First-principles data

ordered Mg$_{0.75}$Zn$_{0.25}$O [No. 187], at 1.5 GPa; WC; average volume per atom: 11.1 Å3/atom
SnZn$_2$Cd$_3$ [No. 123]; PBEsol; average volume per atom: 19.8 Å3/atom
CdMg2SeTe2 [C222]; SevenNet-l3i5 (machine-learned potential); average volume per atom: 28.8 Å3/atom
ZnNiV$_4$ [No. 123]; PBEsol; average volume per atom: 12.5 Å3/atom
PbSiGe6 [I-4], +1% biaxial strain in the (001) plane; r2SCAN (remark: without LO-TO splitting); top zone-centre optical mode: 356 cm⁻¹
TiTaGe [I4/mmm]; PET-OMat-S (machine-learned potential); lowest ω$_{opt}$(Γ) (< 0 if imaginary): 99.96 cm⁻¹
BaSeSO6 [R3], -0.8% biaxial strain in the (0001) plane; r2SCAN+D3(BJ) (remark: without LO-TO splitting); top zone-centre optical mode: 1254 cm⁻¹
Sc$_2$AsPO$_6$ [No. 160]; r2SCAN+D3(BJ)-ATM; low-frequency dielectric constant: 9.0
AlGa$_4$Sb$_3$As$_2$ [No. 44]; HSEsol; calculated band gap: 0.93 eV
rock salt InP [No. 225]; optB86b-vdW; calculated band gap: 0.00 eV [experiment: InP (F-43m): band gap 1.35 eV (300 K)]
B19 PtTi [No. 51]; r2SCAN; electronic DOS in a window of about ±0.2 eV centered on the Fermi energy: 0.864 states/eV per atom; average v$_F$: 3.696 10⁵ m/s
ScYGe$_2$ [No. 38]; HSE06; calculated band gap: 0.00 eV
AuW [No. 67], lattice fixed to that of NbAu; r2SCAN+SOC; electronic DOS in a window of about ±0.2 eV centered on the Fermi energy: 0.643 states/eV per atom; average v$_F$: 5.062 10⁵ m/s
brownmillerite In$_2$Sr$_2$O$_5$ [No. 46]; PBEsol (remark: without LO-TO splitting); top zone-centre optical mode: 664 cm⁻¹
NbCu3 [I4/mmm]; OFR2; electronic DOS in a window of about ±0.2 eV centered on the Fermi energy: 0.376 states/eV per atom; average v$_F$: 4.056 10⁵ m/s
TiP [R3m]; rSCAN; electronic DOS in a window of about ±0.2 eV centered on the Fermi energy: 0.344 states/eV per atom; average v$_F$: 2.740 10⁵ m/s
AuAgY$_2$Sr$_2$Se$_6$ [No. 38]; r2SCAN+SOC; orientationally averaged effective hole mass (harmonic average): 0.427 m_e; ΔE$_{mix}$ vs. Cmcm SrYAgSe$_3$ and Cmcm SrYAuSe$_3$: -0.602 meV per atom
PoTeSe$_4$ [No. 10]; B3PW91; calculated band gap: 0.99 eV
V$_3$TaC$_4$ [No. 221]; HSE06; electronic DOS in a window of about ±0.4 eV centered on the Fermi energy: 0.400 states/eV per atom; Voigt–Reuss–Hill shear modulus: 253.7 GPa; VRH Young's modulus: 609.4 GPa; maximum phonon frequency at Γ (simulation cell): 791.3 cm⁻¹; ΔE$_{mix}$ vs. Fm$\bar{3}$m TaC and Fm$\bar{3}$m VC: 70.72 meV per atom; Poisson's ratio (Voigt–Reuss–Hill average): 0.201
MgLuAlO4 [Imma], -1% uniaxial strain along [010]; HSE06+BSE; n at 589 nm including e–h interaction: 1.903
VYB$_4$ [No. 191]; LDA; C$_{33}$: 444.4 GPa; C$_{44}$: 236.6 GPa; Poisson's ratio (Voigt–Reuss–Hill average): 0.131; speed of sound (longitudinal, polycrystalline): 9.958 km s⁻¹; transverse acoustic velocity v$_T$ in polycrystalline form: 6.490 km s⁻¹; Debye temperature from elastic constants: 1009 K
BaMg2Cu2 [I4/mmm], +1.5% uniaxial strain along [001]; SG4; electronic DOS in a window of about ±0.2 eV centered on the Fermi energy: 0.570 states/eV per atom; uniaxial stress (tension positive): 0.558 GPa
InAgAu [No. 129]; r2SCAN; (ρλ)_c: 13.90 10⁻¹⁶ Ω m²
AgScSe$_2$ [No. 160], +3% uniaxial strain parallel to [0001]; r2SCAN; average transverse strain: -1.006 %